Task: estimate the DD-PBE0 on HSE06 geometries result for the complex formed by silver on a lattice site and hydrogen in an interstitial position (Ag(Si)–H(i)) in Si (silicon) (charge 0, spin 1, about C3v symmetry, nucleus: Si with 3 Si at 2.32 to 2.33 Å and 1 Ag at 2.44 Å, with the most spin, mean of 3 alike) (remark: not fully relaxed; the isotropic part lacks core polarization).
Answer: ²⁹Si a_iso -35.7 MHz and ²⁹Si dipolar hyperfine coupling T (A∥ = a_iso + 2T) -17.1 MHz

Task: estimate the HSE06 hybrid DFT result for silicon-site osmium (OsSi) in beta-silicon nitride in No. 176 (charge +2, spin 1, about Cs symmetry, nucleus: Si with 4 N at 1.70 to 1.79 Å, 3.17 Å from the atom with the most spin) (remark: the ground state is unsure; the isotropic part lacks core polarization).
Answer: ²⁹Si a_iso -2.05 MHz and ²⁹Si dipolar hyperfine coupling T (A∥ = a_iso + 2T) -0.87 MHz

Task: estimate the HSE06 hybrid DFT result for Al on Zr's site next to Si on Zr's site in monoclinic ZrO2 in P21/c (charge 0, spin 1/2, about C1 symmetry, nucleus: Si with 4 O at 1.64 to 1.66 Å, part of the defect, 2.89 Å from the atom with the most spin) (remark: a lower, rearranged state exists; the isotropic part lacks core polarization).
Answer: ²⁹Si a_iso 18.6 MHz and ²⁹Si dipolar hyperfine coupling T (A∥ = a_iso + 2T) -0.62 MHz

Q: What does DD-PBE0 on HSE06 geometries give for the complex formed by silicon-site phosphorus and silicon-site vanadium in 4H-silicon carbide (4H polytype, charge +1, spin 1/2, on the quasi-cubic site of Si and the quasi-cubic site of Si, about C1 symmetry, nucleus: Si with 4 C at 1.87 to 1.89 Å, 3.15 Å from the atom with the most spin) (remark: the isotropic part lacks core polarization)?
A: The ²⁹Si a_iso is -30.2 MHz and the ²⁹Si dipolar hyperfine coupling T (A∥ = a_iso + 2T) is -1.93 MHz.